Simulation summary

ordered BiTe0.5Se0.5 (No. 156), substitutional Sn on the Bi site (site 6 of 6), dopant: Sn, 16.7%; PBE+D3(BJ); cell parameter a: 4.258 Å; lattice parameter c: 23.55 Å; average of the 6 shortest interatomic distances from the doping site: 3.146 Å; volume change per atom: -1.389 %
zinc tin nitride (No. 156), (11-20) face, 5.1-Å-thick slab; r2SCAN meta-GGA (remark: doubtful: it includes the strain energy of another functional's geometry); surface energy σ: 1.44 J m-2
SnPbSe2, ultrathin sheet; DFT-LDA (remark: doubtful); electron affinity (EA): 3.32 eV
rock-salt TlBr (Fm-3m), (110) surface, 18.6 Å film; PW91; electron affinity (EA): 2.99 eV
tetragonal silver monoiodide (No. 129), ultrathin sheet, N = 2 layers; MACE-MPA-0+D3(BJ) (machine-learned potential); cleavage energy: 0.26 J m-2
NbN (I41md); HSE06@PBE; computed bandgap: 0.92 eV [expt.: NbN (phase not stated): band gap = 0 eV (a metal, no gap)]
hexagonal diamond Si (P63/mmc), (10-10) surface, 13.3 Å film, hydrogen-capped; HSEsol; ionisation energy: 4.92 eV
ordered Ta0.5Nb0.5N (No. 164); SevenNet-l3i5 (machine-learned potential); Voigt–Reuss–Hill shear modulus: 172.2 GPa; E_VRH: 438.4 GPa; C11: 525.8 GPa; C12: 247.6 GPa; C13: 143.7 GPa; C33: 787.3 GPa
Ag2NiSn, (100)-oriented slab, approximately 9 Å thick, indexed in the unit cell of the ordered structure; r2SCAN meta-GGA; computed bandgap: 0.00 eV
SiGe3H, ultrathin sheet, Cl substitution at the outermost H sites; HSE06 hybrid DFT; computed bandgap: 0.97 eV
TaNbC (No. 156), (11-20) face, 7.8-Å-thick slab; GGA-PBE; surface energy σ: 3.22 J m-2
Co3NiSi8 (No. 65), neutral Ni on the Si site (next to 2 Co and 2 Ni), 24-atom host supercell, chemical potentials taken from the elemental phases; GGA-PBEsol; defect formation enthalpy ΔH_f: 1.26 eV
W2MoGeSi5 (No. 42), (010) face, 6.8-Å-thick slab; GGA-PBE; work function φ: 4.31 eV
α-LiSiNO, substitutional Cd on the Li site, 1/8 substitution; GGA-PBE; cell parameter a: 5.301 Å; cell length b: 6.594 Å; lattice parameter c: 4.832 Å; average of the 3 shortest interatomic distances from the doping site: 2.322 Å; volume change per atom: 5.088 %
rock-salt stannous selenide, neutral Sn interstitial, Se-rich limit, 32-atom supercell; RPBE; defect formation enthalpy ΔH_f: 2.81 eV
InCr3O4Cl4 (No. 25); r2SCANh; largest local spin magnetic moment μ_spin: 2.513 μ_B
C54 titanium digermanide; GGA-PBE (remark: doubtful: it includes the strain energy of another functional's geometry); ΔE_f: -0.41 eV per atom
YScInN3 (No. 44); PET-OMAD-S (machine-learned potential); mean atomic volume: 12.7 Å3/atom
GaCo, (110)-oriented slab, thickness ≈ 12 Å, Hf substituted for the outermost Ga; revPBE; total magnetic moment per atom: 0.01 μB/atom
ordered Zr0.5Ti0.5SeTe (No. 6), ultrathin sheet, 1L; DFT-LDA (remark: doubtful); near-Fermi-level density of states (DOS, window half-width ≈ 0.2 eV): 0.293 states/eV per atom
HfAgGa2 (No. 123), substitutional Pt on the Ag site, dopant: Pt, 12.5%; GGA-PBE; cell parameter a: 4.196 Å; lattice parameter c: 3.976 Å; average of the 12 shortest interatomic distances from the doping site: 2.881 Å; volume change per atom: -0.519 %
AgBiMo2O8 (No. 82); r2SCAN meta-GGA (remark: doubtful: it includes the strain energy of another functional's geometry); ΔE_f: -1.80 eV per atom
W2MoS6 (No. 8), ultrathin sheet, 1L; HSE06@PBE; electron affinity (EA): 3.52 eV
ordered W0.5Mo0.5N (No. 194), neutral N vacancy, 32-atom host supercell, chemical potentials taken from the elemental phases; GGA-PBEsol; defect formation enthalpy ΔH_f: 1.37 eV
VNbO4 (No. 113); MACE-MPA-0 (machine-learned potential); C44: 74.06 GPa
TaWCN (No. 25), substitutional Bi on the Ta site, dopant: Bi, 12.5%; r2SCAN meta-GGA; cell parameter a: 2.886 Å; cell length b: 2.961 Å; lattice parameter c: 5.108 Å; average of the 6 shortest interatomic distances from the doping site: 2.407 Å; volume change per atom: 2.349 %
MnFeNi6 (No. 123); GGA-PBE; total magnetic moment per atom: 1.24 μB/atom
Sc2GaN3 (No. 71), (010) face, 8.9-Å-thick slab; GGA-PBEsol; computed bandgap: 0.85 eV
Ba4TiSn3O12 (Im-3m); GGA-PBE; static dielectric constant: 45.5
ordered InP0.5Sb0.5 (No. 156), (11-20) face, 8.7-Å-thick slab; r2SCAN+rVV10 (remark: doubtful: it includes the strain energy of another functional's geometry); surface energy σ: 0.49 J m-2
MoGeSi (I4mm); GGA-PBE (remark: without LO-TO splitting); ω_max(Γ): 352 cm-1
ordered Ge0.125Si0.875 (No. 42); r2SCANh; computed bandgap: 1.17 eV